tetragonal PTO in No. 99, magnesium in an interstitial position (Mgᵢ) by DFT-HSE06 (remark: a lower state may be missing; this method missed its lab check on levels) -> emission width at 300 K (hole capture at charge +1) 0.65 eV
Cu in Fm-3m, cleavage through a sheet of Ru on Cu sites in the (111) plane, 4.52 Ru per nm² or 1 per 4 primitive cells of the plane, neutral cell, cut between atomic planes 2.06 Å apart by r2SCAN+rVV10 on r2SCAN geometries (remark: not checked against measurements) -> change in the rigid work of separation per Ru atom (from the pure crystal's) 0.35 eV, peak traction (in rigid separation, estimated at r2SCAN's peak opening) 26.7 GPa, relative change in the peak traction (from the pure crystal's, estimated at r2SCAN's peak opening) 11.2 %
aqueous equilibrium [Au(SO3)(H2O)]⁻ + SO3²⁻ ⇌ [Au(SO3)2]³⁻ + H2O, ligand, in any protonation state: sulfite by PBE0-D3(BJ)/SMD//B3LYP-D4 with 12 explicit outer waters (remark: the same calculation in ωB97M-V/SMD missed its lab check; the method's mean absolute error on like measurements is 2.2 log units) -> log10 of the binding constant at 25 °C 9.9
a Se vacancy near the interface of h-BN on monolayer WSe2, 1.6 Å into the monolayer WSe2 from interface 2, at a site bonded to 3 W by HSE06+D3(BJ) (remark: one site in one model; not converged with the cell's size; this method missed its lab check) -> vertical level above valence band of monolayer WSe2 (charge 0 to -1) 1.41 eV, relaxation energy after the vertical transition (charge 0 to -1) 0.15 eV, vertical level above valence band of monolayer WSe2 (charge -1 to 0) 1.12 eV, relaxation energy after the vertical transition (charge -1 to 0) 0.14 eV, mass-weighted displacement ΔQ between the charge states (0/-1) 7.8 amu^½ Å
Ga₂O₃ in the amorphous phase, Ga atom (neighbours O at 1.88, 1.91, 1.97 and 2.35 Å; H at 1.54 Å; nearest metal Ga at 3.08 Å; 1.54 Å from the defect) at an O vacancy holding one H (charge -1; as H on metal; the missing O was bonded to 3 Ga; nearest metals Ga at 1.7 Å, Ga at 1.9 Å, Ga at 2.3 Å, Ga at 3.4 Å and Ga at 3.6 Å) by r2SCAN ΔSCF (remark: not checked against measurements; a learned potential made the glass; metals trap two of the electrons, and in HSE06 such forms are almost never as stable as charge +1; without the cell's charged background, about 0.2 eV higher per unit of positive charge) -> core-level Ga 2p binding-energy shift (relative to its element's mean in the defect-free film) -0.06 eV
indium gallium zinc oxide (ZnInGaO₄) in No. 160, magnesium-for-zinc substitution (Mg_Zn), ordered structure, neutral charge state, defect concentration 1×10²⁰ cm⁻³ by PBEsol (partly with r2SCAN force constants) + T-matrix and Boltzmann transport (remark: the same calculation in r2SCAN missed its lab check; the real, disordered material conducts heat much less well) -> lattice thermal conductivity at 300 K (perpendicular to c) 23.9 W/(m K), lattice thermal conductivity at 300 K (along c) 18.1 W/(m K)
m-hafnia, hydrogen–indium defect pair (Hᵢ–In_Hf), q = 0 by DFT-r2SCAN -> Bader charge of Hf (one atom 3.1 Å from the defect's centre) 2.63 e, Bader charge of O (one atom 3.2 Å from the defect's centre) -1.33 e, Bader charge of O (one atom 3.3 Å from the defect's centre) -1.31 e, Bader charge of O (one atom 3.4 Å from the defect's centre) -1.33 e, Bader charge of O (one atom 3.6 Å from the defect's centre) -1.30 e, Bader charge of Hf (one atom 4.1 Å from the defect's centre) 2.65 e
Cl₂ on Si-CH₃-terminated α-cristobalite SiO₂(101) (4.9 Si-CH₃ per nm²), coverage 0.61 per nm², reacted: split into CH3Cl (with CH3 from the surface, unbound) and Cl (on Si), 1 Cl-Cl bond opened by rev-vdW-DF2//r2SCAN+rVV10 (remark: not checked against measurements; other products may be lower) -> reactive adsorption energy from the gas (negative if exothermic) -2.20 eV